Calculated properties

Compound	Space group	Theory	Remark	Formation energy referenced to the Cm phases of PbSn2ZnS4 and PbSn2ZnSe4 [meV atom⁻¹]
PbSn2ZnSe2S2	P1	sX-LDA	doubtful: it includes the strain energy of another functional's geometry	4.665